First-principles data

Crystal  Space group  Method  Elongation of the Wulff shape  Equilibrium crystal shape (ECS) flatness  Surface area fraction of the dominant form on the equilibrium crystal shape [%]  Weighted surface energy of the Wulff shape [J m-2]  Formation energy ΔE$_{f}$ for a 5 nm crystallite [eV per atom]  Sphericity (Wulff construction)
AgCd$_{2}$GaTe$_{4}$ (silver cadmium gallium telluride)  #121  r²SCAN+rVV10  1  1  55  0.40  -0.300  0.92